Simulation summary

* AlInPSb (R3m, no. 160), +4.5% biaxial strain in the (0001) plane: LDA volume 28.1 Å³/atom
* Zr3HfSi3Ge (Pm, no. 6): MACE-MPA-0 (machine-learned potential) volume 17.8 Å³/atom
* Au2Sc (I4/mmm, no. 139): PBEsol volume 17.7 Å³/atom
* AlB5N4Sb2 (Cm): r2SCAN volume 14.0 Å³/atom
* double perovskite AgCs2AsBr6: optB88-vdW volume 33.7 Å³/atom
* InAlN2 (Pmn21), at 6 GPa: MACE-MPA-0 (machine-learned potential) volume 12.5 Å³/atom
* YScN2 (C2/m): PET-MAD-S 1.6+D3(BJ) (machine-learned potential) volume 12.9 Å³/atom
* Zn3S2Se (P3m1, no. 156), +1.2% biaxial strain in the (0001) plane: MACE-MPA-0 (machine-learned potential) volume 21.7 Å³/atom